- ordered HfGe0.5Si1.5(100) surface in C2, no. 5, 4.4 Å thick layer: DFT (PBEsol) γ_surf 1.68 J/m²